Within PET-OMAD-S (machine-learned potential), orthorhombic In$_2$AlP$_2$Sb (Imm2, orthorhombic) (+0.75% (100) biaxial strain) is found to have an elastic strain energy of 1.072 meV/atom and a mean biaxial stress (tension positive) of 0.849 GPa.